First-principles data

formula	case	method	remark	result
N2O adsorbed on α-cristobalite SiO2(101) with 4.9 single silanols per nm²	coverage 0.61 per nm², intact	HSE06-D3//r2SCAN+rVV10	the same calculation in r2SCAN+rVV10 missed its lab check	E_ad (negative values indicate attraction to the surface) -0.27 eV
CH3F/Si(100) adsorption system, bare p(2×2) substrate with buckled dimers	molecular adsorbate, areal density 0.85 nm⁻²	RPBE-D3//r2SCAN+rVV10	the same calculation in r2SCAN+rVV10 missed its lab check	E_ad (negative values indicate attraction to the surface) -0.23 eV
SiF4 on fluorinated m-HfO2(001) (7.6 bridging F/nm²)	molecular adsorbate, areal density 0.95 nm⁻²	rev-vdW-DF2//r2SCAN+rVV10	not checked against measurements; one of several forms of this termination; the surface is metastable, as it has a lower form; at best metastable, as a reacted form is lower in r2SCAN+rVV10	E_ad (negative values indicate attraction to the surface) -0.81 eV
CH2 on fluorinated alpha-Al2O3(0001) with 15.3 bridge-bonded F per nm²	molecular adsorbate, areal density 0.73 nm⁻²	RPBE-D3//r2SCAN+rVV10	not checked against measurements; at best metastable, as a reacted form is lower in r2SCAN+rVV10; a bond of the surface opens	E_ad (negative values indicate attraction to the surface) -0.16 eV
EtCpH on Mo(110)	EtCpH: 1-ethylcyclopentadiene	rev-vdW-DF2	this method missed its lab check	adsorption energy, with more negative values meaning stronger binding -2.60 eV; formation energy referenced to gas-phase CH4 and H2 4.50 eV